Computed values

MoSi₂, (2 1 1̄) face, C11b structure, unreconstructed, vicinal to (110), lowest-energy edge termination in PBEsol at midway chemical potentials, whose least coordinated atom is Si with 5 neighbours, stoichiometric by RPBE on rescaled PBEsol geometries (remark: not checked against measurements) → surface energy 2.11 J/m2
gas-phase reaction between TaI₅ and atomic H yielding TaI₄ and HI by abstraction by PW6B95-D3(BJ)//ωB97X-D3(BJ) (remark: the same calculation in ωB97M-V missed its lab check on activation energies; strong spin-orbit coupling is left out) → activation enthalpy at 298 K (from separated reactants, doublet path) -7.6 kJ/mol
amorphous SiO₂ with 4.1 OH/nm², reaction Mo(CO)6 → Mo(CO)5* + CO at a full inhibitor layer of CF3COOH (bound by CF3COOH + OH* → C2O2F3* + H2O; 3.4 per nm²), less one molecule per cell,, 1.45 nm² cell, gas at 10 Pa by transition-state theory on rev-vdW-DF2//r2SCAN+rVV10 (remark: not checked against measurements; one patch of a glass that a learned potential made; the slab has a lower form; with estimated vibrations) → Arrhenius activation energy of the reaction from the adsorbed state (250 °C) 1.46 eV, log10 of the rate constant of the reaction from the adsorbed state in s⁻¹ (250 °C) -1.8, log10 of the reverse rate constant in s⁻¹ (250 °C) 8.3, Arrhenius activation energy of desorption of the gaseous product (250 °C) 0.09 eV, log10 of the rate constant of desorption of the gaseous product in s⁻¹ (250 °C) 12.6, log10 of the reaction probability per collision (250 °C) -14.5
sinoite (Si₂N₂O), defect pair of silicon-site boron and a hydrogen interstitial defect, charge -1, spin 1/2, about C1 symmetry, nucleus: Si with 1 O at 1.63 Å and 3 N at 1.72 to 1.73 Å, 2.84 Å from the atom with the most spin by DD-PBE0 on HSE06 geometries (remark: this charge is never the stable one; the isotropic part lacks core polarization) → isotropic ²⁹Si hyperfine coupling a -1.83 MHz, axial ²⁹Si hyperfine coupling b (A∥ = a + 2b) -0.52 MHz
a-In–Ga–Zn–O with cation ratio In:Ga:Zn = 10:1:1, In atom (bonded to 4 O and 1 H; to 5 O without the defect; 2.01 Å from the defect) at an O vacancy holding one H (charge +1; as H on metal; the missing O was bonded to 4 In; nearest metals In at 2.2 Å, In at 2.2 Å, In at 2.5 Å, In at 3.1 Å and Zn at 3.4 Å) by LAK on r2SCAN geometries (remark: such values missed their lab check, which had only other elements; a learned potential made the glass; the sign means little, as η is near 1) → quadrupole coupling C_Q of ¹¹⁵In -171 MHz
YCo2B2 (I4/mmm) by RPBE (remark: not checked against measurements) → electron-phonon coupling constant λ 0.222, transport electron-phonon coupling constant λ_tr (along a) 0.219, transport electron-phonon coupling constant λ_tr (along c) 0.246, logarithmic average phonon energy ω_log 30.6 meV
NbSi₂ (P6₂22, #180) by r2SCAN (remark: not checked against measurements) → bulk ballistic conductance per area at 300 K (along [10-10]) 0.344 ×10¹⁵ S/m²
wurtzite GaN alloyed with Lu at 16.7% of the cation sites, stress-free, one quasi-random Ga40Lu8N48 cell, single domain by r2SCAN (remark: not checked against measurements) → elastic constant C11 300 GPa, elastic constant C12 132 GPa, elastic constant C13 112 GPa, elastic constant C33 294 GPa, elastic constant C44 81 GPa
5-layer stack of GaS in AbbA BccB AbbA BccB AbbA stacking, sites lettered from the bottom, anions in capitals by r2SCAN+rVV10 → spacing between the facing atomic planes of layers 1 and 2 (from the bottom) 3.190 Å, spacing between the facing atomic planes of layers 2 and 3 (from the bottom) 3.179 Å, spacing between the facing atomic planes of layers 3 and 4 (from the bottom) 3.179 Å, spacing between the facing atomic planes of layers 4 and 5 (from the bottom) 3.190 Å
reaction Ta((CH3)3CNH)(NH2)* + H* → Ta(NH2)* + (CH3)3CNH2* on N-terminated ε-TaN(10-11) by RPBE//rev-vdW-DF2 (remark: this method puts whole depositions too far uphill) → reaction energy (each species adsorbed separately) 0.91 eV
bare (010) surface of α-MoO₃, ligand transfer O* + SiF4 → O-SiF3* + F*, which hands F to a top Mo atom (originally bonded to 6 O), 1.29 nm² cell by r2SCAN+rVV10 (remark: the slab may be too thin) → Bader charge of the reacting Mo atom at the transition state 2.87 e, Bader charge of the reacting O atom at the transition state -1.07 e, Bader charge of the reacting Si atom at the transition state 3.38 e, Bader charge of the reacting F atom at the transition state -0.80 e
pseudomorphic Mo/Rh(110) by r2SCAN+rVV10 → biaxial misfit strain (positive if stretched) (against fcc (110) at the same volume per atom) -4.3 %
reaction Ru(C6H6)(tmm)* + O* → Ru(tmm)* + cyclo[CH(O)CHCHCHCHCH]* on Ru(0001), tmm: trimethylenemethane by optB88-vdW//rev-vdW-DF2 (remark: the same calculation in rev-vdW-DF2 missed its lab check; only an estimate, as no saddle converged) → activation barrier from the separately adsorbed reactants 1.39 eV
single Ni-for-Ta substitution 4.0 Å under the terminating Al plane of Al₃Ta(110) by r2SCAN+rVV10 on rescaled rev-vdW-DF2 geometries (remark: the same calculation in rev-vdW-DF2 missed its lab check on pure metals) → substitution energy (Ni taken from ferromagnetic solid Ni, Ta returned to solid Ta) 1.18 eV
exchange reaction InF₃(g) + AlCl₃(g) → InClF₂(g) + AlCl₂F(g) by PBE0-D3(BJ)//ωB97X-D3(BJ) (remark: not checked against measurements) → reaction enthalpy at 298 K -83.4 kJ/mol
a-In–Ga–Zn–O with cation ratio In:Ga:Zn = 1:1:4, In atom (neighbours O at 2.11, 2.14, 2.20 and 2.28 Å; H at 1.80 Å; nearest metal Zn at 3.19 Å; 1.76 Å from the defect) at an O vacancy holding one H (charge +1; as H on metal; the missing O was bonded to 1 In, 1 Ga and 1 Zn; nearest metals In at 1.8 Å, Zn at 2.5 Å, Ga at 2.6 Å, In at 3.2 Å and Zn at 3.4 Å) by LAK on r2SCAN geometries (remark: such values missed their lab check, which had only other elements; a learned potential made the glass) → quadrupole coupling C_Q of ¹¹⁵In -222 MHz, field-gradient asymmetry η 0.48